Calculated properties

| Compound | Space group | Case | Method | Result | lab value |
|---|---|---|---|---|---|
| Si | - | two-dimensional structure | PBE+D3(BJ) | lowest ω_opt(Γ) (< 0 if imaginary) -141.9 1/cm | - |
| InAlN₂ | P3m1, no. 156 | - | revPBE | calculated E_g 0.89 eV | Al0.5In0.5N (alloy, wurtzite, P63mc): optical gap 2.56 eV (film, sputtered on sapphire, degenerate n-type 10^20-10^21 cm-3, Burstein-Moss shifted) |